DFT results

## Ti2RhAl5 (Cmmm)
DFT (PBEsol) results
elastic Debye temperature θD: 554.9 K

## BaMgOS (P6_3mc, #186)
DFT (PBEsol) results
elastic Debye temperature θD: 297.6 K

## Y2SiTe (P4/mmm, #123)
DFT-LDA results
elastic Debye temperature θD: 306.4 K

## CoNi2RhAl4 (Pmmm, #47)
HSE06 hybrid DFT results
elastic Debye temperature θD: 541.1 K